Computed values

amorphous SiO2 surface with an OH density of 4.1 nm⁻², reaction O-[C3H9Si]* + AlMe2(OiPr) → O-AlMe(OiPr)* + [C3H9Si]Me (AlMe2(OiPr) = isopropoxodimethylaluminium) at a full inhibitor layer of (dimethylamino)trimethylsilane (bound by SiMe3(NMe2) + H* → SiC3H9* + C2H7N; 2.8 per nm²), less one molecule per cell,, 1.45 nm² supercell, gas pressure 10 Pa by transition-state theory on rev-vdW-DF2//r2SCAN+rVV10 (remark: not checked against measurements; one patch of a glass that a learned potential made; the slab has a lower form; with estimated vibrations) -> log10 of the net rate per site in s⁻¹, ignoring competing reactions (150 °C) -12.7, log10 of the net rate per site in s⁻¹, ignoring competing reactions (250 °C) -10.8, log10 of the net rate per site in s⁻¹, ignoring competing reactions (350 °C) -9.5